Within r2SCAN (VASP, relaxed, mesh: 3), the S jump along Si(0)-Si(II)-O in model C of the Si(110)–SiO$_2$ interface (entry no. 10, Si-Si distance 2.40 Å, Si-O-Si angle 135°) is found to have an E$_m$ of 2.73 eV.

the Si/amorphous Ti$_{0.50}$Si$_{0.50}$ interface (sample 11) with Sb in place of Si at site 4 of layer 2 (neighboring atoms: 3 Ti and 2 Si) was studied in r2SCAN (VASP, relaxed, k points: 4, spin orbit: False), where its bulk-to-site segregation energy equals -1.50 eV, its ΔSBH for electrons equals -0.126 eV and its dopant-induced volume change equals 6.63 Å3.